Crystal  Space group  Case  Method  Remark  Result
Ga4HgSb4Te  R3m  La incorporated on the Hg sublattice  r2SCAN+rVV10 with HSE06 band edges  -  transition level above valence band (+1/0) 0.57 eV; transition level below conduction band (+1/0) 0.00 eV
HZO  Pc  Sc–Y complex (Sc_{Hf}–Y_{Zr}), atomically ordered alloy  PBE0  the host may rearrange around Sc_Hf–Y_Zr(+2); the host may rearrange around Sc_Hf–Y_Zr(+1)  transition level above valence band (+2/+1) 0.80 eV
GeSi3  P-4m2  Ge vacancy  r2SCAN with HSE06 band edges  -  transition level above valence band (0/-1) 0.71 eV; transition level below conduction band (0/-1) 0.22 eV
B-niobium(V) oxide  C2/c  Cr incorporated on the Nb sublattice  HSE  further charges may be stable  transition level above valence band (+1/0) 1.29 eV; transition level below conduction band (+1/0) 2.81 eV; transition level above valence band (0/-1) 1.81 eV; transition level below conduction band (0/-1) 2.29 eV; transition level above valence band (-1/-2) 1.98 eV; transition level below conduction band (-1/-2) 2.12 eV